zirconium copper silicide Zr$_4$CuSi$_4$ [No. 12], (001) surface plane, ZrSi-terminated, with ZrSi and Cu beneath
functional: DFT (r2SCAN)
electron work function: 3.63 eV

strontium tungsten nitride Sr$_3$WN$_4$ [No. 31], native N interstitial
functional: r²SCAN with HSE06 band edges
PL FWHM (300 K, hole capture, initial charge -1): 0.59 eV